DFT results

According to rev-vdW-DF2, CH2CHCHC adsorbed on Ru(0001) has a shortest bond from adsorbate C to surface Ru of 2.00 Å, a longest C-C bond length within the adsorbate of 1.45 Å and a longest C-H bond length within the adsorbate of 1.10 Å.